Crystal & Symmetry & System & Functional & Remark & Result \\
\hline
O2 adsorbed on Ru(0001) precovered with 2.9 tmm per nm² & - & 1.02 nm² cell, tmm: trimethylenemethane & RPBE//rev-vdW-DF2 & the same calculation in rev-vdW-DF2 missed its lab check on clean surfaces; an adsorbed state may be short-lived & binding energy to the surface (negative if bound) -1.03 eV \\
gas-phase reaction SiMe2(NH2)2 → SiMe2(NH2) + NH2 & - & - & a collision-limit estimate on r2SCAN-D4//PBE0-D3(BJ) & not checked against measurements & upper-limit estimate of log10(k∞ / s⁻¹) at T = 200 °C -28.6; upper-limit estimate of log10(k∞ / s⁻¹) at T = 300 °C -20.4; upper-limit estimate of log10(k∞ / s⁻¹) at T = 400 °C -14.6 \\
indium monophosphide & F-43m, no. 216 & extrinsic Frank partial, Burgers vector b = 1/3⟨111⟩, dislocation line ∥ ⟨110⟩, stacking fault plane (111), most stable core found, periodic dipole array, core–core distance 21 Å & dielectric-dependent r2SCAN hybrid on r2SCAN geometries & the same calculation in HSE06 missed its lab check; the cell has little or no gap, so it may not be converged & energy of the highest occupied state above the bulk valence band maximum, taken over both cores, for a bulk band gap of 1.5 eV 0.85 eV; E_LUMO − E_VBM(bulk), lowest over both cores (bulk Eg = 1.5 eV) 1.30 eV \\
reaction W(CO)(NH3)(g) + e⁻ → W(CO)(g) + NH3⁺(g) + 2e⁻ & - & - & r2SCAN-D4//ωB97X-D3(BJ) & not checked against measurements; a ground state's spin is unsure & thermochemical threshold at 0 K 10.99 eV \\
the gas-phase protolysis Ir(MeCp)(chd) + CH3OH → Ir(CH3O)(chd) + MeCpH & - & MeCpH: 1-methylcyclopentadiene, chd: 1,3-cyclohexadiene & PBE0-D3(BJ)//ωB97X-D3(BJ) & the same calculation in ωB97M-V missed its lab check on transition metals' reaction enthalpies & enthalpy of reaction at 298 K 172.7 kJ mol⁻¹ \\
T-phase (P4mm) BaTiO3 (001) layer between two grounded Cr (001) contacts & - & 17 cation planes thick, ending in TiO2, bcc Cr strained to fit the film, abrupt single-domain model, at the interface that the polarization points toward & r2SCAN+rVV10 & not checked against measurements & film–electrode spacing, measured from the outermost cations to the first electrode plane 1.82 Å; rumpling of the electrode's first atomic plane 0.00 Å; electrode Bader charge (half nearest the interface) 2.84 e/nm²; mean O Bader charge (outermost O sites of the film) -1.26 e; largest outward offset of the film's O from its terminal cation layer -0.06 Å \\
Co(0001) (clean surface) & - & surface Co atom (bonded to 9 Co, and to C of the adsorbate; 0.1 Å above the adsorbate-free surface's top heavy atom; one of 6 alike) beside reacted AlMe3 (split into CH3Al (on Co) and 2 × CH3 (on Co)), surface concentration Γ = 1.19 nm⁻² & PBEsol ΔSCF on r2SCAN+rVV10 geometries & its lab check passed, but had no case like this; other products may be lower; about the mean of a spin-split line & Co 2p3/2 chemical shift referenced to the substrate's own Co 2p3/2 line -0.10 eV \\
aqueous [Ni(C2O4)(OH)(H2O)3]⁻ & - & octahedral, triplet, ligand bound by 2 carboxyl O; ligand, in any protonation state: oxalate & ωB97M-V/SMD//B3LYP-D4 with no outer waters & - & HOMO eigenvalue -9.022 eV; energy of the lowest unoccupied molecular orbital (which may be diffuse) 0.702 eV; solvation free energy (continuum model) -406.3 kJ mol⁻¹; total dipole moment (COM origin) 15.59 D \\
free-standing Hf0.5Zr0.5O2 slab (parent phase: polar orthorhombic Pca21, orientation: (100), cation layers: 6) & - & polar c axis, alternating Hf/Zr planes, 1 × (O → NH) per 26 Å² surface cell on each side & r2SCAN+rVV10 & not checked against measurements & effective coordination number (ECN) in cation layer 1, counting from the positively polarised face 4.8; effective coordination number (ECN) in cation layer 2, counting from the positively polarised face 6.3; effective coordination number (ECN) in cation layer 3, counting from the positively polarised face 6.5; effective coordination number (ECN) in cation layer 4, counting from the positively polarised face 6.5; effective coordination number (ECN) in cation layer 5, counting from the positively polarised face 6.3; effective coordination number (ECN) in cation layer 6, counting from the positively polarised face 4.8 \\
Si0.5Ge0.5(100)-(2×1), with one Cl on each dimer atom & - & reaction AsH3 → AsH2* + H*, 1.22 nm² cell & optB88-vdW//r2SCAN+rVV10 & r2SCAN+rVV10 missed its lab check on barriers; one random arrangement of the alloy & reaction barrier from the adsorbed state 1.58 eV; apparent barrier (transition state vs. separated reactants) 1.38 eV \\
Ir(111) (clean surface) & - & C atom (in C4CrO4; bonded to O and Cr, and to Ir of the surface) of reacted Cr(CO)6 (split into C4CrO4 (on Ir) and 2 × CO (on Ir)), surface concentration Γ = 0.98 nm⁻² & r2SCAN+rVV10 & other products may be lower & internuclear distance of the carbon-oxygen bond 1.17 Å; internuclear distance of the carbon-chromium bond 2.00 Å; adsorbate–surface C–Ir bond length 2.06 Å; perpendicular height above the outermost heavy atom of the adsorbate-free substrate 2.2 Å \\
Si(100)-(2×1):H with H–Si–Si–H dimers & - & Zr atom (bonded to 4 Cl and H) of intact adsorbed ZrCl4, surface concentration Γ = 0.85 nm⁻² & PBEsol ΔSCF on r2SCAN+rVV10 geometries & its lab check passed, but had no case like this; its calibration, in a metal, may not carry over; less sure, as electrons probably drifted into a level that the hole pulls down; less sure for a transition metal in a compound & Zr 3d5/2 core ionization energy (relative to the vacuum level of the surface with no adsorbate, calibrated using one experimental peak) 187.02 eV \\
carbon & Fd-3m, no. 227 & [111] tensile deformation with full transverse and shear relaxation & PBEsol & not checked against measurements & engineering tensile strain at peak stress 13.8 % \\
free-standing (112) slab of tetragonal (P42/nmc) HfO2 with 8 cation layers & - & planes indexed in a 3.6 Å × 3.6 Å × 5.2 Å cell, 3 O → 2 N exchanges at a coverage of 1 per 36 Å² cell on each face & r2SCAN+rVV10 & not checked against measurements; the film left that phase as it relaxed, and what it became depends on the search & excess stress per surface in the direction of the 5.04 Å cell edge (positive values tensile) -2.73 N/m; half the slab's total excess 2D stress perpendicular to the 5.04 Å lattice vector (tensile positive) 7.24 N/m; absolute off-diagonal in-plane component of the excess stress tensor per face, with one axis along the 5.04 Å cell edge 0.01 N/m \\
SiMe3(NEt2) adsorbed on TiN(111), with a full layer of O in the places of the next N & - & undissociated, 1.08 molecules/nm² & vdW-DF2 & an idealized termination; a bond of the surface opens & shortest interfacial N-Ti bond, adsorbate N to substrate Ti 2.21 Å \\
gaseous IrO(acac) & - & acac: acetylacetonate & ωB97M-V//ωB97X-D3(BJ) & the singlet is spin-contaminated, so the true gap may be twice this; strong spin-orbit coupling is left out & singlet–triplet gap (ES − ET) 3.5 kJ mol⁻¹ \\
amorphous InGaZnO4 of low density (5.24 g/cm³) & - & Zn atom (bonded to 4 O; 3.07 Å from the defect) at an O vacancy (charge +2; the missing O was bonded to 1 In, 1 Ga and 1 Zn; nearest metals In at 1.8 Å, Zn at 2.1 Å, Ga at 2.5 Å, Zn at 2.8 Å and Zn at 3.1 Å) & r2SCAN & such values missed their lab check; a learned potential made the glass; includes a lasting rearrangement of the glass; the sign means little, as η is near 1 & ⁶⁷Zn quadrupolar coupling constant C_Q 25.4 MHz; η (EFG) 0.93 \\
ZnEt2 adsorbed on bare Cu(100) & - & coverage 0.99 per nm², intact & rev-vdW-DF2 & the same calculation in r2SCAN+rVV10 missed its lab check & ΔE_ads (negative means binding) -1.09 eV \\
phosphorus–manganese neutral-atom pair in isolation & - & lowest electronic state found, unrestricted calculation & scalar-relativistic Hartree-Fock & unlike r2SCAN's & net unpaired electron count at an internuclear distance of 0.9 Å 4; net unpaired electron count at an internuclear distance of 1 Å 6; net unpaired electron count at an internuclear distance of 1.1 Å 6; net unpaired electron count at an internuclear distance of 1.2 Å 6; net unpaired electron count at an internuclear distance of 1.3 Å 6; net unpaired electron count at an internuclear distance of 1.4 Å 4 \\
Si3N4 & P63/m & cleavage through a sheet of interstitial H in the (10-10) plane, β-Si3N4-type structure, 9.06 H per nm² or 2 per primitive cell of the plane, neutral cell, cut between atomic planes 1.24 Å apart, with Si outermost on both sides & r2SCAN & - & cohesive stress at a rigid separation of 0.25 Å 23.3 GPa; cohesive stress at a rigid separation of 0.45 Å 27.7 GPa; cohesive stress at a rigid separation of 0.5 Å 27.9 GPa; cohesive stress at a rigid separation of 0.65 Å 27.2 GPa; cohesive stress at a rigid separation of 0.9 Å 23.8 GPa; cohesive stress at a rigid separation of 1.4 Å 6.25 GPa \\
P4mm PbTiO3(001) slab between two SrO-terminated SrRuO3(001) electrodes held at the same potential & - & 17 cation planes thick, ending in TiO2, cubic perovskite SrRuO3 strained to fit the film, abrupt single-domain model, with Hf in place of all the outermost cations at its top interface, polarized away from the top interface, at the interface that the polarization points toward & r2SCAN+rVV10 & not checked against measurements & film–electrode spacing, measured from the outermost cations to the first electrode plane 1.94 Å; rumpling of the electrode's first atomic plane 0.26 Å; electrode Bader charge (half nearest the interface) 0.03 e/nm²; mean O Bader charge (outermost O sites of the film) -1.29 e; largest outward offset of the film's O from its terminal cation layer -0.18 Å \\
hexagonal gallium mononitride & - & manganese substitutional on gallium, each chemical potential set to the energy per atom of the pure element & HSE06 & a hybrid suits this metal reservoir poorly; not checked against measurements & ΔHf (EF = E_VBM + Eg/2) 1.14 eV; favored charge state for the Fermi level at the gap center -1 e; E_form at the VBM (q = +2) -0.19 eV; E_form at the VBM (q = +1) 0.27 eV; E_form at the VBM (q = 0) 1.16 eV; E_form at the VBM (q = -1) 2.75 eV \\
gaseous Se(OMe)2 & - & name: dimethoxoselenium & B2GP-PLYP-D3(BJ)//ωB97X-D3(BJ) & not checked against measurements & vertical ionization potential 8.61 eV; ionization energy (adiabatic) 8.14 eV; adiabatic electron affinity 0.79 eV; anion vertical electron detachment energy (VEDE) 2.80 eV \\
amorphous multicomponent oxide with In, Ga and Zn cations in a mole ratio of 5:1:6 & - & O atom (bonded to 1 In, 1 Ga and 1 Zn; 3.48 Å from the defect) at interstitial H (charge +1; as a hydroxyl; nearest metals Zn at 2.5 Å, Zn at 2.6 Å, In at 2.7 Å, In at 3.0 Å and Zn at 3.3 Å) & r2SCAN & such values missed their lab check; a learned potential made the glass & ¹⁷O QCC (C_Q) 3.69 MHz; η (EFG) 0.34 \\